Computed values

| crystal | case | method | remark | result |
|---|---|---|---|---|
| OH-terminated α-cristobalite SiO2(101), 4.9 single SiOH/nm² | reaction O-Mo(NtBu)2(NMe2)* + H2O → O-Mo(NtBu)2(OH)* + HNMe2 (co-reactant's ligand exchange; following O-H* + Mo(NtBu)2(NMe2)2 → O-Mo(NtBu)2(NMe2)* + HNMe2; the grafted Mo is bonded to one O of the surface), 1.63 nm² supercell | transition-state theory on r2SCAN+rVV10 | this method missed its lab check on barriers; the products lie above the transition state | log10(rate/s⁻¹) per free site from the gas at 1 Torr, 200 °C 4.3; log10(rate/s⁻¹) per free site from the gas at 1 Torr, 300 °C 3.7; log10(rate/s⁻¹) per free site from the gas at 1 Torr, 400 °C 3.4; log₁₀ of the first-order rate constant for reaction from the adsorbed state, in s⁻¹, at 100 °C 6.8; log₁₀ of the first-order rate constant for reaction from the adsorbed state, in s⁻¹, at 200 °C 7.9; log₁₀ of the first-order rate constant for reaction from the adsorbed state, in s⁻¹, at 300 °C 8.6 |
| anatase TiO2 with 1 Be for Ti and 2 Ta for Ti in 16 formula units | lowest arrangement found, stress-free, space group P1, the ideal anatase cell's axes a ≤ b | LDA | not checked against measurements; the cell is polar, so this may be a frozen ferroelectric's response; includes local shifts around the defects | ionic polarization calculated from formal charges 5.8 μC/cm² |
| amorphous In-Ga-Zn oxide (In:Ga:Zn = 2:1:1) | O atom (bonded to 2 In and 1 Zn; 3.06 Å from the defect) at an O vacancy holding one H (charge -1; as H on metal; the missing O was bonded to 3 In and 1 Zn; nearest metals Ga at 1.6 Å, In at 1.7 Å, In at 2.4 Å, Zn at 3.0 Å and In at 3.6 Å) | HSE06 on r2SCAN geometries | such values missed their lab check; a learned potential made the glass; metals trap two of the electrons, and in HSE06 such forms are almost never as stable as charge +1 | C_Q(¹⁷O) 4.43 MHz |
| wurtzite-type GaN with lithium substituted on 4.17% and titanium on 8.33% of the cation sites | zero stress, one Ga42Ti4Li2N48 special quasirandom structure (SQS) | r2SCAN+rVV10 | - | mean in-plane Born effective charge of N (plane normal to c) -2.68 e; mean transverse (Born) effective charge Z*T of N for displacement and polarization along c -2.82 e |
| an O vacancy holding one H in amorphous In-Ga-Zn oxide (In:Ga:Zn = 4:2:3) | mean over sites, Fermi level at the conduction band minimum, against ½O2 and ½H2 | HISS | a learned potential made the glass; not checked against measurements; some of its traps are shallow in r2SCAN, and may ionise in a larger cell | formation energy of the defect in the -1 charge state 4.72 eV |
| amorphous HfO2 with an areal OH density of 6.7 groups/nm² | reaction O-HfCl3* + H2O → O-HfCl2(OH)* + HCl (co-reactant's ligand exchange; following O-H* + HfCl4 → O-HfCl3* + HCl; the grafted Hf is bonded to one O and one OH of the surface), 1.19 nm² supercell | RPBE//r2SCAN+rVV10 | r2SCAN+rVV10 missed its lab check on barriers; one patch of a glass that a learned potential made; the barrier may be largely the molecule's release from another site | barrier height referenced to the adsorbed state 0.62 eV; transition state energy with respect to the isolated reactants 0.28 eV; reverse barrier relative to an intermediate state 0.23 eV; maximum uphill energy along the full pathway through desorption, from any state to any later one 0.73 eV |
| amorphous form of InGaZnO4 | In atom (neighbours O at 2.10, 2.12, 2.15, 2.23 and 2.36 Å; nearest metal Ga at 3.05 Å; 2.17 Å from the defect) with the most spin in its sphere at an O vacancy (charge +1; the missing O was bonded to 3 In and 1 Ga; nearest metals In at 2.1 Å, In at 2.2 Å, In at 2.3 Å, Ga at 2.3 Å and Ga at 3.3 Å) | LAK on r2SCAN geometries | a learned potential made the glass; it may ionize in a larger cell; this form is never the stable one in HSE06 | spin-up minus spin-down s-electron count in the atomic PAW sphere 0.061 electrons; p-orbital spin population in the atom's PAW sphere 0.043 electrons; d component of the site-projected spin magnetisation (PAW sphere) 0.007 electrons |
| excess carbon atom in a-Ti42Si8N50 | mean across supercells | r2SCAN on a learned potential's geometries | a learned potential made the glass | mean hop length along the easiest endless path 1.2 Å |
| the aqueous cleavage of the Si-Si bond of Si(OSiH3)(SiH3)2-SiH3 (a cluster model of silicon under its native oxide) by F⁻ | 3 further explicit waters, etchant at 1 mol/L, associative path | ωB97M-V/SMD//B3LYP-D4 | this method missed its lab check; no saddle was found, so a constrained structure stands in for it | electronic energy of the second transition state (Si–Si bond breaking) with respect to the isolated reactants 5.9 kJ/mol |
| the aqueous conversion of [La(C2H4O7P2)(H2O)5]⁻ (distorted dodecahedral, singlet, ligand bound by 3 phosphoryl O, protonated at alcohol O) to [La(C2H5O7P2)(OH)(H2O)6]⁻ (capped square antiprismatic, singlet, ligand bound by 2 phosphoryl O, protonated at alcohol O and phosphoryl O) | balanced by liquid water; ligand, in any protonation state: 1-hydroxyethane-1,1-diphosphonate | PBE0-D3(BJ)/SMD//B3LYP-D4 with no outer waters | not checked against measurements | ΔG°(25 °C) 24.2 kJ/mol |
| transition state of the gas-phase protolysis Ir(MeCp)(cod) + HI → Ir(cod)I + MeCpH | singlet path; MeCpH: 1-methylcyclopentadiene, cod: 1,5-cyclooctadiene | ωB97X-D3(BJ) | - | absolute value of the imaginary frequency 177 cm^-1; Σq_Hirshfeld (atoms of reactant 1) 0.58 e |
| unimolecular decomposition MoCl2Br2⁻ → Br + MoCl2Br⁻ in vacuum | - | ωB97M-V//ωB97X-D3(BJ) | not checked against measurements | dissociation energy D_0 3.02 eV |
| scission of surface-bound CHOH into surface-bound CH and OH on Mo(110) | - | RPBE//rev-vdW-DF2 | not checked against measurements | ΔE_rxn (species adsorbed separately) -2.09 eV |
| amorphous multicomponent oxide with In, Ga and Zn cations in a mole ratio of 2:1:2 | Ga atom (bonded to 4 O; 3.24 Å from the defect) at interstitial H (charge -1; as H on metal; nearest metals Ga at 1.6 Å, Ga at 2.1 Å, Zn at 2.9 Å, Ga at 3.2 Å and Ga at 3.2 Å) | HSE06 on r2SCAN geometries | such values missed their lab check; a learned potential made the glass; usually not the lowest form at this charge | ⁷¹Ga quadrupolar coupling constant C_Q 27.2 MHz |
| Se site substituted by OH in free-standing 2D 1T-ZrSe2 | - | rev-vdW-DF2 | depends on the cell's size; not checked against measurements | formation energy when neutral (from O2 gas, H2 gas and solid Se) -2.30 eV |
| F–H bond cleavage in adsorbed HF on Rh(111), leaving F* and H* | - | r2SCAN+rVV10//rev-vdW-DF2 | the same calculation in rev-vdW-DF2 missed its lab check; the slab's lower magnetic state isn't used | reaction barrier measured from the adsorbed reactant 0.51 eV; apparent activation energy relative to the gas-phase reactant 0.26 eV |